Computed values

crystal	case	functional	remark	result
AlN(0001), with three F for every four top Al atoms	surface Al atom (bonded to F and 3 N; 1.7 Å below the adsorbate-free surface's top heavy atom; one of 2 alike) beside intact adsorbed SiCl4, coverage 1.00 per nm²	HSE06 ΔSCF on r2SCAN+rVV10 geometries	its lab check passed, but had no case like this; the slab has an unscreened polarization field; the slab's own field lowers the top's lines by roughly 0.55 eV against the substrate's; at best metastable, as a reacted form is lower; a bond of the surface opens	Al 2p3/2 core-level shift with respect to the substrate line -0.48 eV
clean α-Al2O3(0001) slab	surface Al atom (bonded to 3 O, and to N of the adsorbate; 0.3 Å above the adsorbate-free surface's top heavy atom) beside intact adsorbed HNEt2, areal coverage of 0.73 per square nanometer	r2SCAN ΔSCF on r2SCAN+rVV10 geometries	-	Al 2p3/2 core-level shift with respect to the substrate line -0.51 eV; Al 2p3/2 XPS shift due to initial-state effects, measured from the substrate's own peak -0.82 eV; final-state relaxation term in BE(Al 2p3/2) − BE(substrate Al 2p3/2) 0.31 eV